Simulation summary

When neutral Te_i in tungsten titanium molybdenum telluride (W2TiMoTe8) in Pmm2 (24-atom cell) is calculated with rev-vdW-DF2, the density of states within about 0.4 eV of the Fermi level is 0.275 states/eV per atom.

We ran r2SCAN+SOC on Zr_Y in Y-Pd-Zn compound YPdZn4 in F-43m (1 in 4) and found that its density of states within about 0.4 eV of the Fermi level is 0.502 states/eV per atom.